We ran PBE0-D3(BJ)//ωB97X-D3(BJ) on the ionizing electron–ZrCl3(NCO) collision in the gas phase that yields the ZrCl3 cation, a neutral NCO fragment and 2 free electrons (remark: not checked against measurements) and found that its thermochemical threshold energy at 0 K is 12.81 eV.
We ran CCSD(T)//ωB97X-D3(BJ) on the gas-phase dissociative ionization e⁻ + RuMe2 → RuMe⁺ + CH3 + 2 e⁻ (remark: not checked against measurements; a ground state's spin is unsure) and found that its thermochemical threshold energy at 0 K is 9.75 eV.
When the gas-phase dissociative electron attachment e⁻ + SiCl(NHMe) → SiCl⁻ + NHMe is calculated with ωB97M-V//ωB97X-D3(BJ) (remark: not checked against measurements), the thermochemical threshold energy at 0 K is 3.23 eV.
When e + S(O)H2 → O + H2S+ + 2e (dissociative ionization, gas phase) is calculated with r2SCAN-D4//ωB97X-D3(BJ) (remark: not checked against measurements), the thermochemical threshold energy at 0 K is 13.20 eV.
We ran CCSD(T)//ωB97X-D3(BJ) on the gas-phase ion-pair formation e⁻ + ScCl2(SMe) → ScCl(SMe)⁺ + Cl⁻ + e⁻ (remark: not checked against measurements) and found that its thermochemical threshold energy at 0 K is 8.32 eV.
We ran r2SCAN-D4//ωB97X-D3(BJ) on the gas-phase dissociative ionization e⁻ + TiCpBr3 → TiBr3⁺ + Cp + 2 e⁻ (remark: not checked against measurements) and found that its thermochemical threshold energy at 0 K is 11.60 eV.
When the gas-phase dissociative electron attachment e⁻ + SeH(SiMe3) → SeH + SiMe3⁻ is calculated with B2GP-PLYP-D3(BJ)//ωB97X-D3(BJ) (remark: not checked against measurements), the thermochemical threshold energy at 0 K is 2.74 eV.
When the electron-induced heterolytic cleavage AsFBr2 → AsBr2⁺ + F⁻ in the gas phase is calculated with B2GP-PLYP-D3(BJ)//ωB97X-D3(BJ) (remark: not checked against measurements), the thermochemical threshold energy at 0 K is 9.37 eV.